1. α-quartz silica in #152, biaxial ε∥ = -1%, (0001) plane: Tersoff (force field) strain energy 0.916 meV/atom, average in-plane stress (tensile positive) -1.079 GPa
2. Mo3SSe5, free-standing 2D crystal, biaxially strained in plane by +1.5%: GFN1-xTB (tight binding) strain energy 4.322 meV/atom, average in-plane stress σ2D (+ tensile, − compressive) 1.385 N/m
3. HfPtS4 in #10, -3.6% (100) biaxial strain, out-of-plane dimension fixed: optB88-vdW strain energy 29.16 meV/atom, average in-plane stress (tensile positive) -6.679 GPa
4. GeSi in #8, uniaxial strain ε = +2.4% along [010]: CHGNet 0.3.0 (machine-learned potential) strain energy 1.149 meV/atom, stress along the uniaxial loading direction (positive for tension) 0.652 GPa
5. C2Si9Sn in #8, uniaxial strain ε = -3% along [010]: LDA (remark: doubtful) strain energy 7.590 meV/atom
6. SrBi2O6 in P-31m, -1.5% uniaxial strain along [0001]: PBEsol strain energy 0.882 meV/atom, stress along the uniaxial loading direction (positive for tension) -0.943 GPa
7. In2PtSr in #63, [001]–[100] shear strain: +1.5%: PET-MAD-S 1.6 (machine-learned potential) strain energy 0.933 meV/atom, shear stress component 0.792 GPa
8. Al2As3Ga in #156, biaxial ε∥ = +2.4%, (0001) plane: PBE strain energy 12.08 meV/atom, average in-plane stress (tensile positive) 3.287 GPa
9. Li4AgF5 in C2/m, -0.75% biaxial strain in the (001) plane: PET-MAD-S 1.6+D3(BJ) (machine-learned potential) strain energy 0.351 meV/atom, average in-plane stress (tensile positive) -0.811 GPa
10. PdPtSi2 in #11, uniaxial strain ε = +2.4% along [001]: PET-OMat-S (machine-learned potential) strain energy 4.535 meV/atom, stress along the uniaxial loading direction (positive for tension) 3.666 GPa
11. AlAs2Ga in #115, -4.5% (001) biaxial strain, out-of-plane dimension fixed: r²SCAN+D3(BJ) strain energy 56.56 meV/atom, average in-plane stress (tensile positive) -9.799 GPa
12. tetradymite-type Sb2SeTe2, biaxial ε∥ = +2%, (0001) plane: LDA strain energy 5.421 meV/atom, average in-plane stress (tensile positive) 1.563 GPa
13. germanium disulfide (GeS2), free-standing 2D crystal, in-plane uniaxial ε = +3%, ⊥ shortest lattice translation, other dimensions kept constant: PBEsol strain energy 7.685 meV/atom, σ2D (uniaxial, tensile positive) 2.199 N/m
14. w-aluminum nitride, uniaxial strain ε = -0.75% along [11-20]: rev-vdW-DF2 strain energy 0.616 meV/atom, stress along the uniaxial loading direction (positive for tension) -2.495 GPa
15. B2 cobalt aluminide, uniaxial strain ε = -1% along [111]: MACE-MPA-0 (machine-learned potential) strain energy 1.258 meV/atom, stress along the uniaxial loading direction (positive for tension) -3.534 GPa
16. lanthanum gallate (LaGaO3) in #74, -2.4% (010) biaxial strain, out-of-plane dimension fixed: PBEsol strain energy 20.59 meV/atom, average in-plane stress (tensile positive) -11.82 GPa
17. Ba3HfO9Sn2 in #123, biaxial ε∥ = -2%, (001) plane: optB88-vdW strain energy 11.60 meV/atom, average in-plane stress (tensile positive) -6.556 GPa
18. As6GaIn5 in #8, [001]–[010] shear strain: +1.5%: PET-MAD-S 1.6 (machine-learned potential) strain energy 0.478 meV/atom, shear stress component 0.409 GPa
19. cubic rubidium hexafluorosilicate, uniaxial strain ε = -0.5% along [001]: PBE strain energy -0.021 meV/atom, stress along the uniaxial loading direction (positive for tension) -0.101 GPa
20. EuPbSeTe in #160, +1.5% (0001) biaxial strain, out-of-plane dimension fixed: SevenNet-0 (machine-learned potential) strain energy 3.823 meV/atom, average in-plane stress (tensile positive) 1.228 GPa
21. NiZr2 in #140, biaxial ε∥ = +2.4%, (001) plane: EAM (force field) strain energy 8.994 meV/atom, average in-plane stress (tensile positive) 3.265 GPa
22. CoMo2NiSi2 in #166, biaxial ε∥ = +2%, (0001) plane: MACE-MPA-0 (machine-learned potential) (remark: doubtful: it relaxed to a cell whose proportions differ from the given one's by over 8%) strain energy 4.059 meV/atom, average in-plane stress (tensile positive) 2.300 GPa
23. Cu5Ni in #12, biaxial ε∥ = -2.25%, (001) plane: PET-OMat-S (machine-learned potential) strain energy 11.86 meV/atom, average in-plane stress (tensile positive) -7.712 GPa
24. magnesium oxide (MgO) in #225, biaxial ε∥ = +3%, (111) plane: CHGNet 0.3.0 (machine-learned potential) strain energy 14.61 meV/atom, average in-plane stress (tensile positive) 7.809 GPa